Calculated properties

K2O6SnTa (Fm-3m), neutral tin on the potassium site (Sn_K), pure-element reservoirs, 30-atom supercell by HSE06 (remark: doubtful: it includes the strain energy of another functional's geometry) => defect formation enthalpy ΔHf -4.61 eV
W2Cr2CN3 (P-6m2), neutral C vacancy, 32-atom cell, from the pure elements by PBEsol => defect formation enthalpy ΔHf 0.78 eV
Ni3GeSe4 (I-42m), neutral Se-on-Ge antisite, 32-atom cell, from the pure elements by r2SCAN => defect formation enthalpy ΔHf 1.29 eV
SSnTe (R3m), neutral sulfur vacancy defect (Vac_S) (site 2 of 2), pure-element reservoirs, 24-atom supercell by LDA (remark: doubtful: it includes the strain energy of another functional's geometry) => defect formation enthalpy ΔHf 1.16 eV
AuBiAs (P213), neutral Au-on-Bi antisite, 24-atom cell, from the pure elements by OFR2 (remark: doubtful: it includes the strain energy of another functional's geometry) => defect formation enthalpy ΔHf 1.02 eV
Ca3N3Ta (Cmcm), neutral argon in an interstitial position (Ar_i), pure-element reservoirs, 28-atom supercell by vdW-DF3-opt1 (remark: doubtful: it includes the strain energy of another functional's geometry) => defect formation enthalpy ΔHf 4.07 eV
Hf2Te6Ti (P-3m1), neutral titanium vacancy defect (Vac_Ti), pure-element reservoirs, 36-atom supercell by PET-OMat-S (machine-learned potential) (remark: doubtful: it includes the strain energy of another functional's geometry) => defect formation enthalpy ΔHf 3.32 eV
AgAu2InSb2 (P-4m2), neutral gold vacancy defect (Vac_Au), pure-element reservoirs, 24-atom supercell by r2SCAN => defect formation enthalpy ΔHf 0.42 eV
Mn2AuC (P63/mmc), neutral Au vacancy, 32-atom cell, from the pure elements by r2SCAN+rVV10 (remark: doubtful: it includes the strain energy of another functional's geometry) => defect formation enthalpy ΔHf 1.64 eV
HfNiRh4Zn2 (P4/mmm), neutral zinc on the rhodium site (Zn_Rh), pure-element reservoirs, 32-atom supercell by PET-OMat-S (machine-learned potential) => defect formation enthalpy ΔHf 0.51 eV
HfPtTe6Zr (P3m1), neutral zirconium vacancy defect (Vac_Zr), pure-element reservoirs, 36-atom supercell by r2SCAN (remark: doubtful: it includes the strain energy of another functional's geometry) => defect formation enthalpy ΔHf 4.75 eV
AlGa3Pt2Sc2 (Cm), neutral scandium on the platinum site (Sc_Pt) (next to 1 Al, 5 Ga and 3 Sc), pure-element reservoirs, 32-atom supercell by r2SCAN+SOC (remark: doubtful: it includes the strain energy of another functional's geometry) => defect formation enthalpy ΔHf 3.62 eV
Al2As6BGa3 (P3m1), neutral gallium on the arsenic site (Ga_As) (site 5 of 6), pure-element reservoirs, 48-atom supercell by LDA (remark: doubtful: it includes the strain energy of another functional's geometry) => defect formation enthalpy ΔHf 1.50 eV
SnSi8C (P1), neutral Si vacancy (site 8 of 8), 30-atom cell, from the pure elements by PBEsol => defect formation enthalpy ΔHf 3.30 eV
Al2As3Ga4Sb3 (P3m1), neutral aluminum vacancy defect (Vac_Al) (next to 3 As and 1 Sb), pure-element reservoirs, 36-atom supercell by r2SCAN (remark: doubtful) => defect formation enthalpy ΔHf 3.60 eV
mercury indium sulfide thiospinel, neutral sulfur vacancy defect (Vac_S), pure-element reservoirs, 28-atom supercell by HSE06 => defect formation enthalpy ΔHf 1.56 eV